{"formula": "LiFe(O2)2", "sg": "#86", "xc": "hybrid DFT (HSE06)", "maximum local magnetic moment [μB]": 3.69, "μ0M [T]": 0.00, "energy of the lowest non-ferromagnetic order relative to the ferromagnetic state [meV per magnetic atom]": -77}